compound	symmetry	case	method	ΔM_tot per vacancy [Bohr magnetons]
B2 LuZn	Pm-3m	neutral Zn vacancy	r2SCAN meta-GGA	0.00